Q: What does r2SCAN give for a (101)-oriented surface of B2 Nb2 Os1 (space group P4/mnc) (remark: on (101), with the saddle 0.64 eV below the gas)?
A: The barrier to splitting gaseous H2O in r2SCAN is 0.00 eV.

Task: estimate the HSE06 result for Mn1 O6 Sr2 Zr1 (space group Fm-3m).
Answer: net moment 0.00 μB/atom

Task: estimate the r2SCAN result for B6 Ni12 Sc1 (space group Cmc2_1).
Answer: energy of formation -0.35 eV/atom

Q: What does r2SCAN give for As3 Ge3 Rb1 (space group Pnma)?
A: The volume is 27.9 Å³/atom.

Q: What does the study of adsorption in BEEF-vdW (on RPBE's structures) give for a (110)-oriented surface of Ge10 Rh4 Sc5 (space group P4/mbm)?
A: The spread of the adsorption energy of H over BEEF-vdW's ensemble is 0.08 eV, the spread of the adsorption energy of CO over BEEF-vdW's ensemble is 0.17 eV and the spread of the adsorption energy of H less that of CO over BEEF-vdW's ensemble is 0.15 eV.

Q: What does r2SCAN give for Ge1 Ni2 (space group P6_3/mmc)?
A: The energy of formation is -0.23 eV/atom.
As measured, Ge1 Ni2 (Pnma) has a formation enthalpy of -26.3 kcal/mol (298 K).

Q: What does r2SCAN give for the neutral Te vacancy (V_Te) in Ag2 Ge1 Hg1 Te4 (space group I-4) (Te-rich)?
A: The defect formation energy is 1.33 eV.

Q: What does r2SCAN+rVV10 give for Ga2 Sc7 Te2 (space group Imm2)?
A: The energy of formation is -0.81 eV/atom.

Task: estimate the the study of adsorption in HSE06 (starting from r2SCAN's structures) result for a (111)-oriented surface of Ca2 O4 Sn1 (space group Pbam).
Answer: adsorption energy of H by HSE06 -0.09 eV

Q: What does r2SCAN give for Gd2 O7 Ru2 (space group Fd-3m)?
A: The bulk modulus is 206 GPa.

Q: What does r2SCAN give for CaSbF5 (space group Cc)?
A: The calculated band gap is 5.17 eV.

Task: estimate the r2SCAN result for In3 Ni2 (space group P-3m1).
Answer: density 8.72 g/cm³, energy above competing phases -20 meV/atom, cohesive energy 3.52 eV/atom and states at Fermi level 0.31 per eV per atom

Task: estimate the r2SCAN result for In24 Mo1 O72 Si23 (space group C2).
Answer: volume 13.5 Å³/atom

Task: estimate the r2SCAN+rVV10 result for K1 Li2 S4 Sb1 (space group I-42m).
Answer: density 2.68 g/cm³, energy above competing phases -12 meV/atom and cohesive energy 3.44 eV/atom

Task: estimate the HSE06 result for Ba1 Br2 O6 (space group C2/c).
Answer: least vertical distance from the electrons' band to the next, near its edge, in HSE06, up to 5 eV 0.30 eV

Q: What does r2SCAN give for the neutral Zn vacancy (V_Zn) in Cd4 S5 Zn1 (space group R3m) (Zn-rich)?
A: The defect formation energy is 3.98 eV.